Formula  Symmetry  Case  Theory  Remark  Result  expt.
BeCu2I4  I-42m  -  DFT (r2SCAN)  -  calculated smallest direct gap 2.742 eV  -
Li2AuSn2(001) surface  I4_1/amd, no. 141  19.6 Å thick  PBEsol+D3  -  calculated band gap 0.00 eV  -
Sc2Ni3Si(10-10) surface  P6_3/mmc, no. 194  4.3 Å thick  DFT (r2SCAN)  -  density of states within about 0.2 eV of the Fermi level 0.523 states/eV per atom  -
TiV3Ru8Ni4  I4/mmm, no. 139  -  DFT (r2SCAN)  -  calculated band gap 0.00 eV  -
Hf6Re2WPt3  Cmmm, no. 65  -  DFT-PBEsol  -  bulk modulus 206 GPa  -
MgPb3Sn2Se6  P3m1  -  DFT (LDA)  -  calculated gap between filled and empty levels 0.037 eV  -
SrPdAu4  P-6m2, no. 187  -  HISS  doubtful  density of states within about 0.4 eV of the Fermi level 0.195 states/eV per atom  -
HfPt2S3Se3  Cm  sheet, 1 layer  SCAN+rVV10  doubtful: it includes the strain energy of another functional's geometry  formation energy -0.78 eV per atom  -
2H-molybdenum diselenide  -  -  HSE06+D3(BJ)  -  calculated widest gap near the Fermi level 1.124 eV; calculated gap between filled and empty levels 1.124 eV  band gap = 1.1 eV (2H, indirect)
wurtzite mercury telluride  -  -  Stillinger-Weber (force field)  -  bulk modulus 42 GPa  HgTe (zincblende, F-43m): bulk modulus = 43 GPa
HgZn3S3Te  P3m1  (11-20) surface, 8.0 Å film  DFT (LDA)  -  ionization energy 5.62 eV  -
Al3NP2  Imm2, no. 44  germanium incorporated on the nitrogen sublattice (Ge_N), substitution level 1/9  DFT-PBEsol  -  substitution energy 3.91 eV  -
Sc2Pd2Ag  P4/mbm, no. 127  -  DFT (r2SCAN)  -  volume 18.4 Å³ per atom  -
Pd3Ni(0001) surface  P6_3/mmc, no. 194  4.4 Å thick  DFT (r2SCAN)  -  surface energy 1.39 J/m²  -
Cu3Ge  P63/mmc  (10-11) surface, 12.2 Å film  hybrid DFT (HSE06)  -  calculated band gap 0.00 eV  -
Mg2Zr4CN  P-3m1, no. 164  neutral antisite nitrogen on the carbon sublattice (N_C), 32-atom supercell  DFT (LDA)  -  density of states within about 0.4 eV of the Fermi level 0.659 states/eV per atom  -
anticotunnite lithium oxide  -  cadmium incorporated on the lithium sublattice (Cd_Li) (3-fold site), substitution level 1/32  hybrid DFT (HSE06)  -  substitution energy 5.16 eV  -
La4YAl3O12  P-1, no. 2  -  DFT-PBEsol  -  electron effective mass 1.89 electron masses  -
BaPdSn3  I4mm  neutral Pd interstitial, 25-atom cell, from the pure elements  DFT-PBEsol  -  formation energy -0.12 eV  -
WC-type zirconium monotelluride  -  indium incorporated on the zirconium sublattice (In_Zr), substitution level 1/18  r²SCAN+SOC  -  density of states within about 0.4 eV of the Fermi level 0.314 states/eV per atom  -
TiMoS4  P-6m2, no. 187  -  r²SCAN+D3(BJ)  -  lattice constant a 3.243 Å; lattice constant c 12.14 Å  -
B-type yttria  -  germanium incorporated on the oxygen sublattice (Ge_O) (site 3 of 5), substitution level 1/27  hybrid DFT (HSE06)  -  calculated widest gap near the Fermi level 2.205 eV; calculated gap between filled and empty levels 1.311 eV; net spin moment of the cell 2 μB; largest spin moment on one atom 0.754 μB  undoped Y2O3 (cubic, Ia-3): band gap = 5.6 eV
LiO2Cl  P4_2/ncm, no. 138  2D slab, 2 layers thick  HSE06+D3  -  electron affinity 1.15 eV  -
cubic CuRh2O4  -  selenium incorporated on the oxygen sublattice (Se_O), substitution level 1/16  hybrid DFT (HSE06)  doubtful: the cell isn't fully relaxed  density of states within about 0.4 eV of the Fermi level 0.012 states/eV per atom; net spin moment of the cell 4 μB; largest spin moment on one atom 0.714 μB  -